DFT results

Crystal, System, Theory, Remark, Result
amorphous In-Ga-Zn oxide (In:Ga:Zn = 3:1:1), "O atom (bonded to 3 In; 3.98 Å from the defect) at an O vacancy holding one H (charge -1; as H on metal; the missing O was bonded to 2 In and 1 Ga; nearest metals Ga at 1.9 Å, In at 2.2 Å, In at 2.5 Å, In at 3.5 Å and In at 3.7 Å)", LAK on r²SCAN geometries, "such values missed their lab check; a learned potential made the glass; it may ionize in a larger cell; metals trap two of the electrons, and in HSE06 such forms are almost never as stable as charge +1", quadrupole coupling C_Q of ¹⁷O -2.54 MHz
non-crystalline In₂O₃, "O atom (bonded to 3 In; 3.62 Å from the defect) at an O vacancy (charge 0; the missing O was bonded to 4 In; nearest metals In at 1.6 Å, In at 1.8 Å, In at 2.2 Å, In at 2.5 Å and In at 3.6 Å)", LAK on r²SCAN geometries, such values missed their lab check; a learned potential made the glass, quadrupole coupling C_Q of ¹⁷O 4.33 MHz
amorphous InGaZnO₄ cooled from the melt at 270 K/ps, "O atom (bonded to 1 In, 1 Ga and 1 Zn; to 1 In, 2 Ga and 1 Zn without the defect; 3.89 Å from the defect) at interstitial H (charge -1; as a hydroxyl; nearest metals Zn at 2.6 Å, In at 2.6 Å, In at 2.7 Å, Ga at 3.0 Å and In at 3.4 Å)", HSE06 on r²SCAN geometries, "such values missed their lab check; a learned potential made the glass; metals trap two of the electrons, and in HSE06 such forms are almost never as stable as charge +1; the sign means little, as η is near 1", quadrupole coupling C_Q of ¹⁷O -4.17 MHz
amorphous oxide with a metal composition of In:Ga:Zn = 2:1:1, "O atom (bonded to 1 In, 1 Ga and 1 Zn at 1.83 to 2.09 Å), defect-free, melt-quenched sample 1", r²SCAN with semicore states, such values missed their lab check; a learned potential made the glass, quadrupole coupling C_Q of ¹⁷O 5.19 MHz
amorphous In-Zn oxide (In:Zn = 1:5), "O atom (bonded to 1 In and 3 Zn; to 1 In and 2 Zn without the defect; 3.61 Å from the defect) at interstitial H (charge -1; as a hydroxyl; nearest metals Zn at 2.4 Å, Zn at 2.5 Å, In at 2.6 Å, Zn at 2.7 Å and In at 2.9 Å)", HSE06 on r²SCAN geometries, "such values missed their lab check; a learned potential made the glass; it may ionize in a larger cell; metals trap two of the electrons, and in HSE06 such forms are almost never as stable as charge +1", quadrupole coupling C_Q of ¹⁷O 4.23 MHz
amorphous oxide with a metal composition of In:Ga:Zn = 3:1:2, "O atom (bonded to 1 In and 3 Zn; 3.01 Å from the defect) at an O vacancy holding one H (charge +1; as H on metal; the missing O was bonded to 3 In; nearest metals In at 2.0 Å, In at 2.3 Å, In at 2.5 Å, Zn at 3.6 Å and In at 3.7 Å)", r²SCAN, "such values missed their lab check; a learned potential made the glass; the sign means little, as η is near 1", quadrupole coupling C_Q of ¹⁷O -1.79 MHz; field-gradient asymmetry η 0.91
amorphous oxide with a metal composition of In:Ga:Zn = 4:2:3, "O atom (bonded to 1 Ga and 2 Zn; 3.77 Å from the defect) at interstitial H (charge +1; as a hydroxyl; nearest metals Zn at 2.2 Å, Zn at 2.6 Å, In at 2.6 Å, In at 2.7 Å and In at 2.8 Å)", r²SCAN, such values missed their lab check; a learned potential made the glass, quadrupole coupling C_Q of ¹⁷O 3.49 MHz; field-gradient asymmetry η 0.82
amorphous oxide with a metal composition of In:Ga:Zn = 1:3:6, "O atom (bonded to 1 Ga and 2 Zn; 3.46 Å from the defect) at an O vacancy (charge 0; the missing O was bonded to 2 Ga and 1 Zn; nearest metals Ga at 1.3 Å, Ga at 1.7 Å, Zn at 2.3 Å, Ga at 3.1 Å and Zn at 3.1 Å)", r²SCAN, such values missed their lab check; a learned potential made the glass, quadrupole coupling C_Q of ¹⁷O 4.90 MHz; field-gradient asymmetry η 0.38
amorphous ternary oxide containing indium and zinc in a mole ratio of 1 to 1, "O atom (bonded to 2 In and 2 Zn at 1.90 to 2.24 Å), defect-free, melt-quenched sample 3", HSE06 on r²SCAN geometries, such values missed their lab check; a learned potential made the glass, quadrupole coupling C_Q of ¹⁷O -1.66 MHz
amorphous oxide with a metal composition of In:Ga:Zn = 1:2:1, "O atom (bonded to 1 Ga and 3 Zn; 3.48 Å from the defect) at interstitial H (charge +1; as a hydroxyl; nearest metals Zn at 2.3 Å, Ga at 2.5 Å, In at 2.7 Å, Zn at 2.8 Å and Ga at 3.0 Å)", LAK on r²SCAN geometries, such values missed their lab check; a learned potential made the glass; includes a lasting rearrangement of the glass, quadrupole coupling C_Q of ¹⁷O 1.34 MHz
amorphous oxide with a metal composition of In:Ga:Zn = 3:2:1, "O atom (bonded to 3 In; 3.72 Å from the defect) at an O vacancy holding two H (charge 0; as two H on metals; the missing O was bonded to 2 In and 1 Zn; nearest metals In at 2.0 Å, Zn at 2.3 Å, In at 2.4 Å, Ga at 2.8 Å and Ga at 3.4 Å)", HSE06 on r²SCAN geometries, such values missed their lab check; a learned potential made the glass, quadrupole coupling C_Q of ¹⁷O 5.35 MHz
amorphous ternary oxide containing indium and gallium in a mole ratio of 1 to 1, "O atom (bonded to 1 In and 2 Ga; 2.98 Å from the defect) at an O vacancy (charge +2; the missing O was bonded to 1 In and 3 Ga; nearest metals In at 2.0 Å, Ga at 2.3 Å, Ga at 2.5 Å, Ga at 2.6 Å and Ga at 2.9 Å)", LAK on r²SCAN geometries, such values missed their lab check; a learned potential made the glass, quadrupole coupling C_Q of ¹⁷O 5.05 MHz